r²SCAN+rVV10 gives the reaction CCTBA → Co2(CO)5(C6H10)* + CO* (CCTBA = dicobalt hexacarbonyl tert-butylacetylene) at a full inhibitor layer of butanethiol (bound by BuSH → C4H9S* + ½ H2; 5.6 per nm²) on pristine TiN(100) (1.78 nm² cell) (remark: not checked against measurements; from a constrained structure, not a true saddle; the reference layer relaxed to a lower form) an apparent barrier (transition state vs. separated reactants) of 6.00 eV and a ΔE_TS, inhibited minus uninhibited surface, each at its best site of 7.98 eV.
r²SCAN+rVV10 predicts that the reaction O-H* + Ru(tmm)(CO)3 → O-Ru(CO)3(tmm·H)* (Ru(tmm)(CO)3 = tricarbonyl(trimethylenemethane)ruthenium) at a full inhibitor layer of (dimethylamino)trimethylsilane (bound by SiMe3(NMe2) + H* → SiC3H9* + C2H7N; 2.5 per nm²) on SiO₂(101) (α-cristobalite, 4.9 single SiOH/nm²) (1.63 nm² cell) (remark: not checked against measurements; from a constrained structure, not a true saddle) has an apparent barrier (transition state vs. separated reactants) of 1.67 eV, a reaction barrier from the adsorbed state of 2.15 eV and a ΔE_TS, inhibited minus uninhibited surface, each at its best site of 1.17 eV.
rev-vdW-DF2//r²SCAN+rVV10 gives the reaction Hf(NMe2)4 → Hf(NMe2)3* + NMe2* (Hf(NMe2)4 = tetrakis(dimethylamido)hafnium) at a full inhibitor layer of imidazole (bound by imidazole → C3H3N2* + ½ H2; 6.1 per nm²), less one molecule per cell, on W (110), bare (1.48 nm² cell) (remark: not checked against measurements; the inhibitors move aside, over an unknown barrier) an apparent barrier (transition state vs. separated reactants) of 1.87 eV, a reaction barrier from the adsorbed state of 2.89 eV, a ΔE_TS, inhibited minus uninhibited surface, each at its best site of 4.87 eV and an adsorbed-product state energy with respect to the isolated reactants of 1.51 eV.
r²SCAN+rVV10 gives the reaction O-[C3H7Cl2Si]* + HfCl4 → O-HfCl3* + [C3H7Cl2Si]Cl* at a full inhibitor layer of trichloro(propyl)silane (bound by Si(nPr)Cl3 + H* → SiC3H7Cl2* + HCl; 2.5 per nm²), less one molecule per cell, on amorphous HfO₂ with 6.7×10¹⁴ OH/cm² (1.19 nm² cell) (remark: not checked against measurements; an unconfirmed saddle; one patch of a glass that a learned potential made) an apparent barrier (transition state vs. separated reactants) of -0.44 eV and a reaction barrier from the adsorbed state of 1.44 eV.